DFT results

## 1T-ZrS2 [P-3m1]
r2SCAN+D3(BJ) results
volume: 22.7 A^3/atom

## Al2 B2 Ga1 N5 [Imm2], under 8 GPa pressure
r2SCAN0 results
computed VBM–CBM gap: 5.09 eV

## Cd1 Li2 S3 Se1 Sn1 [Cm]
optB86b-vdW results
remark: doubtful: it includes the strain energy of another functional's geometry
E_form: -0.92 eV atom⁻¹

## Mn2 O4 Sn1 [Cmmm]
r2SCAN results
remark: without LO-TO splitting
highest Γ-point phonon frequency: 567 cm-1

## Pt1 Ru7 [P-6m2]
PBEsol results
average DOS within approximately ±0.2 eV of the Fermi level: 0.842 states/eV per atom
G_VRH: 181.4 GPa
aggregate Young's modulus Y (VRH): 461.5 GPa
elastic stiffness c11: 597.2 GPa
elastic stiffness c12: 216.5 GPa
elastic stiffness c13: 191.7 GPa

## Cu1 Ni4 Sc1 [F-43m]
r2SCAN results
unit-cell parameter a: 6.645 angstrom
density: 7.771 g/cm^3
mean nearest-neighbor separation: 2.475 angstrom

## Cu1 Te2 Tl1 [I-42d]
PBEsol results
volume: 30.6 A^3/atom

## Cs1 Li2 O4 Rb1 Zn2 [C222], +2% axial strain in the [001] direction
PBEsol results
remark: without LO-TO splitting
highest Γ-point phonon frequency: 542 cm-1

## Ga2 Mg1 [P6/mmm]
r2SCAN results
ρλ figure of merit for c-axis transport: 7.206 10⁻¹⁶ Ω m²

## Mo2 W1 [P4/nmm], keeping the TaMo2 lattice
r2SCAN results
mean nearest-neighbor separation: 2.767 angstrom
average distance from the W site to its 14 nearest neighbors: 2.955 angstrom

## Al4 Ni5 Ti1 [P4/mmm]
MACE-MPA-0 (machine-learned potential) results
B0: 163 GPa

## delta-WN [P-6m2], +2% biaxial strain in the (10-10) plane, other dimensions held
r2SCAN results
average DOS within approximately ±0.2 eV of the Fermi level: 0.528 states/eV per atom
mean Fermi velocity ⟨vF⟩: 6.999 10⁵ m/s
strain energy per atom: 23.77 meV atom⁻¹
mean in-plane stress (negative in compression): 17.79 GPa

## Al1 Au1 Ca1 Si2 [I-4m2]
MACE-MPA-0 (machine-learned potential) results
remark: doubtful: it relaxed to a cell whose proportions differ from the given one's by over 8%
E_form: -0.42 eV atom⁻¹

## Ag3 Au1 In2 [Pm]
SOGGA11 results
average DOS within approximately ±0.2 eV of the Fermi level: 0.265 states/eV per atom

## Ga1 Pb1 Ti2 Zr2 [I4mm]
PBEsol results
magnetic moment per atom: 0.18 μB per atom

## As2 Ba1 Be2 [I4/mmm], keeping the BaBe2P2 lattice
optB88-vdW results
average DOS within approximately ±0.2 eV of the Fermi level: 0.042 states/eV per atom